Calculations on palladium-site lutetium in delta-Al3Pd2 (substituted fraction x = 1/12) with r2SCAN yield a substitution energy of 3.44 eV.